wurtzite aluminium nitride, Al-site Ca neighboring N-site S (Ca_Al–S_N), charge +1, spin 1/2, about Cs symmetry, nucleus: Ca with 4 N at 2.16 to 2.47 Å and 1 S at 2.47 Å, part of the defect, 2.18 Å from the atom with the most spin
functional: HSE06
remark: the isotropic part lacks core polarization
principal ⁴³Ca hyperfine value (smallest in size): -2.98 MHz
principal ⁴³Ca hyperfine value (middle in size): -3.33 MHz
principal ⁴³Ca hyperfine value (largest in size): -31.8 MHz